We ran r²SCAN+D3(BJ) on trigonal Pt3SSe2Te3 (P3m1) (+1% uniaxial strain along [1-100]) and found that its volume is 22 Å³/atom.

We ran r²SCAN+rVV10 on orthorhombic Ni2In3Sn (Fmm2) and found that its volume is 18 Å³/atom.

We ran hybrid DFT (HSE06) on Ti4PAsBiSb (P2/m) (+1.5% biaxial strain in the (001) plane) and found that its volume is 19 Å³/atom.

We ran PET-MAD-S 1.6+D3(BJ) (machine-learned potential) on trigonal HfRuI6 (P-31m) (+1.5% biaxial strain in the (0001) plane) and found that its volume is 36 Å³/atom.